{"compound": "ZnTe", "space_group": "F-43m", "system": "temperature: 900, bands: hse06, doping: 20", "method": "Boltzmann transport at a constant relaxation time (r2SCAN's bands fitted to HSE06's, with spin-orbit coupling)", "constant-relaxation-time thermoelectric power for 10²⁰ electrons/cm³ at 900 K [uV/K]": -179, "electron m*_cond at n = 10²⁰ cm⁻³ and 900 K [m_e]": 0.22, "n-type N_v*K* at 900 K and a carrier density of 10²⁰ cm⁻³": 4.2, "doping-optimized n-type power factor at 900 K for a 10 fs scattering time [μW/(cm K²)]": 85.3, "maximum n-type power factor along the best axis at 900 K (τ = 10 fs) [μW/(cm K²)]": 85.3, "n-type PF_best/PF_worst at 900 K and the optimal doping for the best axis": 1.0}
{"compound": "Ga4SnSb2Te", "space_group": "I-42m", "system": "temperature: 900, bands: hse06, doping: 20", "method": "Boltzmann transport at a constant relaxation time (r2SCAN's bands fitted to HSE06's, with spin-orbit coupling)", "constant-relaxation-time thermoelectric power for 10²⁰ electrons/cm³ at 900 K [uV/K]": -189, "electron m*_cond at n = 10²⁰ cm⁻³ and 900 K [m_e]": 0.17, "n-type N_v*K* at 900 K and a carrier density of 10²⁰ cm⁻³": 6.9, "doping-optimized n-type power factor at 900 K for a 10 fs scattering time [μW/(cm K²)]": 74.1, "maximum n-type power factor along the best axis at 900 K (τ = 10 fs) [μW/(cm K²)]": 76.6, "n-type PF_best/PF_worst at 900 K and the optimal doping for the best axis": 1.1}
{"compound": "chalcopyrite CuBS2", "system": "temperature: 900, bands: hse06, doping: 20", "method": "Boltzmann transport at a constant relaxation time (r2SCAN's bands fitted to HSE06's, with spin-orbit coupling)", "constant-relaxation-time thermoelectric power for 10²⁰ electrons/cm³ at 900 K [uV/K]": -170, "electron m*_cond at n = 10²⁰ cm⁻³ and 900 K [m_e]": 0.46, "n-type N_v*K* at 900 K and a carrier density of 10²⁰ cm⁻³": 1.2, "doping-optimized n-type power factor at 900 K for a 10 fs scattering time [μW/(cm K²)]": 47.8, "maximum n-type power factor along the best axis at 900 K (τ = 10 fs) [μW/(cm K²)]": 59.5, "n-type PF_best/PF_worst at 900 K and the optimal doping for the best axis": 1.4}